| formula | symmetry | system | method | work function [eV] | measured |
|---|---|---|---|---|---|
| δ-AuSn | - | (10-10) facet, 11.5 Å thick | r2SCAN+D3(BJ)-ATM | 4.40 | - |
| Rh | - | (001) facet, 11.5 Å thick | PW91 | 5.11 | Rh (Fm-3m): work function = 4.65 eV (mean of literature values, surface cleanliness less certain) |
| WAl2 | Cmmm | (100) facet, 3.7 Å thick | LDA | 4.62 | - |
| dhcp Pd | - | (10-10) facet, 9.5 Å thick | PBEsol | 5.32 | Pd (fcc, Fm-3m): work function = 5.12 eV |